Formula  Space group  System  Theory  Remark  DOS near E_F (about ±0.4 eV) [states/eV per atom]
Sr5Pb3F  Fmmm  N substituting for F, 1 in 4  DFT-r2SCAN  -  0.632
MoP₄Ta₂W  P6̄m2, no. 187  -  TPSS  -  0.420
C₅MoTa₂Zr₂  C2/m, no. 12  neutral Mo on the Ta site, 30-atom cell  MS-B86bl  -  0.279
Cu₂InPd  P4/mmm, no. 123  Pt-for-Cu substitution, 1 in 16  DFT-PBEsol  -  0.355
La2FeZnC  P4/mmm  Cd substituting for Zn, 1 in 6  HISS  doubtful: the cells may be in different spin or electronic states, so their differences needn't come from the stated change  0.530
titanium monosulfide  P6̄m2, no. 187  Br-for-S substitution, 1 in 18  DFT (LDA)  -  0.382
CHf₆N₅  Cmmm, no. 65  -  WC  -  0.258
Ag₂Al₉Ti  P4/mmm, no. 123  Ga-for-Al substitution (site 4 of 4), 2.78% Ga  DFT-HSE06  -  0.339